Simulation summary

Q: What does HSE06 give for AsKZn [#198]?
A: The calculated least direct gap is 1.90 eV.

Q: What does r2SCAN give for MnPtSi [#62] (ISPIN = 1)?
A: The shear modulus is 86 GPa and the Young's modulus is 230 GPa.

Q: What does PBE give for cubic perovskite BaO₃Zr?
A: The magnetic moment is 0.00 μB per atom.

Q: What does r²SCAN+rVV10 give for BiCl₆Cr [#163]?
A: The density is 3.71 g/cm³, the energy above competing phases is 25 meV/atom and the cohesive energy is 3.15 eV/atom.